Compound & Space group & Method & ρλ product along the least favorable axis [×10⁻¹⁶ Ω m²] \\
\hline
tetragonal ordered Hf$_{1.5}$Zr$_{0.5}$Ag & P4mm & DFT (r2SCAN) & 25.1 \\